DFT results

Crystal, Case, Method, Remark, Result
interstitial N near the interface of SiO2 on Si3N4, "1.2 Å into the amorphous SiO2 from interface 1, bonded to 1 N at charge +3, bonded to 3 Si at charge -3, Fermi level at the VBM of amorphous Si3N4, against N2 molecules", HISS, one site in one model; the defect moves or rebonds away from this site; not checked against measurements, defect formation energy in charge state 0 2.74 eV
β-Si3N4 (0001) with surface densities of 6.0 nm⁻² for NH2 and 6.0 nm⁻² for NH, "N atom (in a molecule with no bond to the surface; bonded to 2 H and C; accepting an H bond from N, donating 2 H bonds to N) of intact adsorbed (3-aminopropyl)triethoxysilane, areal coverage of 0.67 per square nanometer", r2SCAN ΔSCF on r2SCAN+rVV10 geometries, "its lab check passed, but had no case like this", "EB(N 1s) (adsorbate-free surface E_vac = 0, calibrated to one experimental line) 402.53 eV; N 1s binding energy shift relative to the substrate peak 2.11 eV; N 1s XPS shift due to initial-state effects, measured from the substrate's own peak 1.10 eV; relaxation contribution to the N 1s chemical shift with respect to the substrate peak 1.01 eV"